Simulation summary

| crystal | space group | method | formation enthalpy [eV/atom] | experiment |
|---|---|---|---|---|
| Fr2KCuF6 | Fm-3m | r2SCAN | -2.6 | - |
| Ti5Fe4Sb4 | No. 160 | r2SCAN | -0.3 | - |
| Cd2Mn(PO4)2 | No. 2 | r²SCAN+U | -2.2 | - |
| Sr2Rh3PdBi4 | P-4m2 | r²SCAN+rVV10 | -0.5 | - |
| LiYb2Fe2N3 | C2/c | r2SCAN | -0.9 | - |
| HfCo3Si2 | No. 191 | r2SCAN | -0.6 | - |
| NbP4S10Cl5 | No. 2 | r²SCAN+rVV10 | -0.6 | - |
| Sc2PdAl3 | R-3m | r2SCAN | -0.7 | - |
| NaTmGe2O6 | No. 15 | r2SCAN | -2.5 | - |
| K5V3F14 | No. 66 | r²SCAN+U | -3.2 | - |
| CaCd2 | No. 74 | r2SCAN | -0.4 | - |
| Rb2CuTaS4 | No. 70 | r²SCAN+rVV10 | -1.3 | - |
| La2Cd2SbPO2 | P4mm | r2SCAN | -1.9 | - |
| YAu2Al | R-3m | r2SCAN | -0.8 | - |
| Ta5WMn4 | No. 123 | r2SCAN | -0.1 | - |
| SrLa2SnO6 | R-3 | r2SCAN | -3.0 | - |
| Ca3Pt2Zn2P4 | No. 164 | r2SCAN | -1.1 | - |
| CaCuGe2 | No. 63 | r2SCAN | -0.4 | - |
| Rb5Fe3O6 | No. 122 | r²SCAN+U | -1.6 | - |
| Mn2FeV3(PO4)6 | No. 1 | r²SCAN+U | -2.4 | - |
| C14H30N4O10 | P-1 | r²SCAN+rVV10 | -0.5 | - |
| CsLaO2 | No. 194 | r2SCAN | -2.8 | - |
| K2ScCl5 | Pnma | r²SCAN+rVV10 | -2.4 | - |
| V2Ga3 | P4/m | r2SCAN | -0.2 | - |
| TaNi4Pt | No. 216 | r2SCAN | -0.4 | - |
| 1T-palladium disulfide | - | r²SCAN+rVV10 | -0.2 | PdS2 (Pbca): formation enthalpy -19.4 kcal/mol (298 K) |
| Sr2ScAs2 | Ibam | r²SCAN+rVV10 | -1.3 | - |
| La2GeSi2 | No. 12 | r2SCAN | -0.7 | - |
| CsRbNaAs | No. 164 | r²SCAN+rVV10 | -0.5 | - |
| LaNiZn3 | No. 63 | r2SCAN | -0.3 | - |
| CaLa2Cr2Ti2O12 | C2 | r²SCAN+U | -3.1 | - |
| Y6Si5 | Ibam | r2SCAN | -0.7 | - |